With BLYP, we obtain for ordered WVSe1.5Te2.5 (P3m1, #156) (constrained to the W2Mo2Se3Te5 lattice) a net magnetization of 0.14 μB/atom.
Calculations on layered LiNiO2 (R-3m) with SCAN yield a net magnetization of 0.25 μB/atom.